Calculated properties

| compound | symmetry | case | functional | result |
|---|---|---|---|---|
| CoCuAl3 | R3m | (11-20) surface, 4.1 Å film | PBEsol | average nearest-neighbor distance ⟨d_NN⟩ 2.469 Å; film thickness t from the outermost nuclear positions 2.954 Å; minimum nearest-neighbour distance 2.164 Å |
| (11-20)-oriented IrCu3 surface | R-3m, #166 | thickness t = 6.5 Å | r²SCAN | average nearest-neighbor distance ⟨d_NN⟩ 2.467 Å; film thickness t from the outermost nuclear positions 5.092 Å; minimum nearest-neighbour distance 2.409 Å |
| (110)-oriented V3Cr2Ru surface | P4/mmm, #123 | thickness t = 6.2 Å | r²SCAN | average nearest-neighbor distance ⟨d_NN⟩ 2.467 Å; film thickness t from the outermost nuclear positions 4.059 Å; minimum nearest-neighbour distance 2.430 Å |
| (10-11)-oriented ScInO surface | R-3m, #166 | thickness t = 11.8 Å | r²SCAN | average nearest-neighbor distance ⟨d_NN⟩ 2.307 Å; film thickness t from the outermost nuclear positions 10.36 Å; minimum nearest-neighbour distance 2.019 Å |
| PdNb2S4Se2 | C2/m, #12 | nanosheet, 2L | r2SCAN+D3(BJ) | average nearest-neighbor distance ⟨d_NN⟩ 2.426 Å; thickness t measured between outermost atomic centres 9.496 Å; mean interlayer distance 5.969 Å |
| (110)-oriented MnAlSi surface | I4mm, #107 | thickness t = 4.2 Å | PBEsol | average nearest-neighbor distance ⟨d_NN⟩ 2.419 Å; film thickness t from the outermost nuclear positions 2.426 Å; minimum nearest-neighbour distance 2.389 Å |
| (10-10)-oriented Fr2BiF6 surface | P-3m1, #164 | thickness t = 11.4 Å | r²SCAN | average nearest-neighbor distance ⟨d_NN⟩ 2.349 Å; film thickness t from the outermost nuclear positions 9.206 Å; minimum nearest-neighbour distance 2.109 Å |
| Pd3Ag2Sn | Cmmm | (010) surface, 18.4 Å film | r²SCAN | average nearest-neighbor distance ⟨d_NN⟩ 2.753 Å; film thickness t from the outermost nuclear positions 16.94 Å; minimum nearest-neighbour distance 2.654 Å |
| (11-20)-oriented KGdS2 surface | R-3m, #166 | thickness t = 4.0 Å | PBEsol | average nearest-neighbor distance ⟨d_NN⟩ 2.717 Å; film thickness t from the outermost nuclear positions 2.261 Å; minimum nearest-neighbour distance 2.578 Å |
| Y5SbBi4 | I4/m | (110) surface, 13.9 Å film | r²SCAN | average nearest-neighbor distance ⟨d_NN⟩ 3.059 Å; film thickness t from the outermost nuclear positions 12.99 Å; minimum nearest-neighbour distance 2.954 Å |
| (100)-oriented SrInP surface | P4/nmm, #129 | thickness t = 10.7 Å | r²SCAN | average nearest-neighbor distance ⟨d_NN⟩ 2.641 Å; film thickness t from the outermost nuclear positions 8.727 Å; minimum nearest-neighbour distance 2.404 Å |
| (010)-oriented In3As2Sb surface | Cmc2_1, #36 | thickness t = 11.4 Å | r²SCAN | average nearest-neighbor distance ⟨d_NN⟩ 2.645 Å; film thickness t from the outermost nuclear positions 9.459 Å; minimum nearest-neighbour distance 2.539 Å |